formula, space group, case, method, result
MnGa4, Im-3m, -2% uniaxial strain along [110], DFT (PBE), density 6.327 g/cm³; mean distance to the nearest neighbour 2.420 Å; shortest distance from Ga to its first shell of neighbours 2.404 Å; longest distance from Ga to its first shell of neighbours 2.442 Å; mean transverse strain 0.477 %
ScBa2Cu3O7, Pmmm, -, MACE-MPA-0 (machine-learned potential), lowest optical phonon at the zone centre (negative if imaginary) 42.80 cm⁻¹
Na2Li2OTe, R-3m, -, DFT (PBEsol), mean electron effective mass 0.25 electron masses
PbRuPAs, P3m1, -, DFT (PBEsol), density of states within about 0.2 eV of the Fermi level 0.549 states/eV per atom; mean Fermi velocity 5.212 10⁵ m/s